DFT results

RPBE//r2SCAN+rVV10 gives the etch step (*O)3Si(OCH3) + H2O(g) → (*O)2Si(OCH3)(OH) + *OH (H2O breaking the Si-O back bond) on α-cristobalite SiO2(101) with 4.9 single silanols per nm² (1.63 nm² cell) (remark: r2SCAN+rVV10 missed its lab check on barriers) an activation energy from the adsorbed state of 1.93 eV, an E_TS (relative to separated reactants) of 1.57 eV and a back-reaction barrier of 0.31 eV.

RPBE on rescaled rev-vdW-DF2 geometries predicts that Cl in place of one Ti atom 3.8 Å below the Si/Ti-terminated Ti5Si3(0001) surface (remark: the same calculation in rev-vdW-DF2 missed its lab check on pure metals) has a Cl_Ti defect formation energy with chemical potentials fixed by gas-phase HCl minus ½ H2 for Cl and the elemental solid for Ti of 5.00 eV.

optB88-vdW//rev-vdW-DF2 gives dissociation of adsorbed NCCN into 2 adsorbed CN on Ir(211) (remark: the same calculation in rev-vdW-DF2 missed its lab check) a forward barrier E_a,fwd, referenced to the adsorbed reactant of 0.52 eV.

r²SCAN gives an In atom (with a share of the trapped electrons; neighbours O at 2.15, 2.31, 2.35 and 2.40 Å; nearest metal Zn at 2.76 Å; 4.5 Å from the defect) at interstitial H (charge -1; as a hydroxyl; nearest metals Zn at 2.4 Å, Zn at 2.6 Å, In at 2.7 Å, In at 2.7 Å and Zn at 2.8 Å) in amorphous In-Ga-Zn-O (In:Ga:Zn = 2:1:3) (remark: such values missed their lab check, which had only other elements; a learned potential made the glass; it may ionize in a larger cell; metals trap two of the electrons, and in HSE06 such forms are almost never as stable as charge +1; includes a lasting rearrangement of the glass) a ¹¹⁵In nuclear quadrupole coupling constant (C_Q) of -340 MHz and an electric field gradient asymmetry parameter of 0.25.